At the GGA-PBEsol level, indium antimonide in No. 71 (-0.5% biaxial strain in the (100) plane) shows a largest Sb–ligand distance in the first coordination shell of 3.192 Å and a strain perpendicular to the (100) plane of 0.279 %.
At the GGA-PBEsol level, InGa6Sb7 in Imm2 shows a largest Sb–ligand distance in the first coordination shell of 2.805 Å.
At the r²SCAN level, Ga₄P₂AsSb in No. 38 (-3% uniaxial strain along [100]) shows a largest Sb–ligand distance in the first coordination shell of 2.570 Å and a mean ε_trans of 0.635 %.
At the GGA-PBEsol level, Al₃GaSb₂As₂ in No. 35 shows a largest Sb–ligand distance in the first coordination shell of 2.633 Å.
At the GGA-PBEsol level, Ag₄Cu₅Sn₂Sb in No. 8 (-3% biaxial strain in the (001) plane) shows a largest Sb–ligand distance in the first coordination shell of 2.887 Å and a strain perpendicular to the (001) plane of 4.610 %.
At the r²SCAN level, InGaNSb in No. 26 (+1% uniaxial strain along [001]) shows a largest Sb–ligand distance in the first coordination shell of 2.866 Å and a mean ε_trans of -0.294 %.
According to PBE+D3(BJ), β-antimony(III) telluride (at 1 GPa) has a largest Sb–ligand distance in the first coordination shell of 3.254 Å and a change in cell volume of -2.847 %.
According to GGA-PBEsol, Al₄PAs₂Sb in No. 25 (+2.4% uniaxial strain along [100]) has a largest Sb–ligand distance in the first coordination shell of 2.645 Å and a mean ε_trans of -0.638 %.
According to r²SCAN, marcasite-type osmium diantimonide has a largest Sb–ligand distance in the first coordination shell of 3.242 Å.
According to GGA-PBE, ZrSb2 in Fddd (-1.5% biaxial strain in the (100) plane) has a largest Sb–ligand distance in the first coordination shell of 3.251 Å and a strain perpendicular to the (100) plane of 1.220 %.
According to r²SCAN, In₄B₄As₃Sb₅ in No. 25 (+0.75% uniaxial strain along [100]) has a largest Sb–ligand distance in the first coordination shell of 2.363 Å and a mean ε_trans of -0.217 %.
At the GGA-PBEsol level, In₆AlAs₅Sb₂ in No. 8 (+1% uniaxial strain along [010]) shows a largest Sb–ligand distance in the first coordination shell of 2.809 Å and a mean ε_trans of -0.281 %.
According to r²SCAN, Ga3Al3As5Sb in Cm (+2% biaxial strain in the (001) plane) has a largest Sb–ligand distance in the first coordination shell of 2.644 Å and a strain perpendicular to the (001) plane of -0.894 %.
According to r²SCAN, AlInGa₆Sb₆As₂ in No. 44 (-2.4% uniaxial strain along [010]) has a largest Sb–ligand distance in the first coordination shell of 2.726 Å and a mean ε_trans of 0.587 %.
At the GGA-PBE level, InGaAsSb in No. 25 (+2.4% uniaxial strain along [100]) shows a largest Sb–ligand distance in the first coordination shell of 2.833 Å and a mean ε_trans of -0.576 %.
At the PBE+D3(BJ) level, BiSbSeTe₂ in No. 11 (+1.6% biaxial strain in the (010) plane) shows a largest Sb–ligand distance in the first coordination shell of 3.285 Å and a strain perpendicular to the (010) plane of -0.849 %.
At the rev-vdW-DF2 level, SnGeSb₄Te₈ in No. 10 (+0.75% uniaxial strain along [100]) shows a largest Sb–ligand distance in the first coordination shell of 3.250 Å and a mean ε_trans of -0.248 %.
At the r²SCAN level, Ge₂Sb₂S₂Te₃ in No. 8 (at 2 GPa) shows a largest Sb–ligand distance in the first coordination shell of 3.170 Å and a change in cell volume of -7.755 %.